Computed values

| Formula | Symmetry | Case | Functional | Remark | Result |
|---|---|---|---|---|---|
| ordered Hf0.25Ti0.75O2 | P-1 | F on the O site, 2i site at (0.42, 0.63, 0.65), under the growth conditions most favorable for the defect | r²SCAN with HSE06 band edges | further charges may be stable | formation energy at the VBM for charge state +1 -3.21 eV; formation energy at the VBM for charge state 0 0.21 eV |
| CdHK2S4Sb(001) | P-1 | H-terminated, with S, K and Cd beneath, from the bulk band edges | r²SCAN+rVV10 | - | EA 2.52 eV |
| marcasite-type RuSb2(001) | Pnnm | RuSb2-terminated, with RuSb2 beneath, from the bulk band edges | HSE06 | - | EA 4.03 eV |
| beta-Ga2O3 | - | interstitial Ga neighboring In on the Ga site | r2SCAN | - | metastable (+3/+2) CTL above the VBM 2.70 eV; metastable (+2/+1) CTL above the VBM 2.58 eV |
| La9Ru4In5 | I4/mmm | dilute Cu solute | r2SCAN | it replaces Ru | solution energy at the solubility limit 0.22 eV; misfit volume ΔV -3.8 Å³ per solute atom |
| IrMg4PdSi2(0001) | P-6m2 | Mg-terminated, with PdSi beneath | r2SCAN | - | E_vac − EF 2.09 eV |
| Ba2Bi2Zn(130) | Ibam | Ba-terminated, with Bi and BaBi beneath, from the bulk band edges | HSE06 | - | IP 2.79 eV |
| S3SnTi | P2_1/m | - | r²SCAN+rVV10 | - | E_exfol 19.4 meV/Å²; layer exfoliation energy (ΔE_exf) 48 meV/atom; interlayer binding energy for an energetically more favourable stacking 19.7 meV/Å²; monolayer density of states at the Fermi level 0.17 per eV per atom; VB–CB overlap (monolayer) 0.10 eV |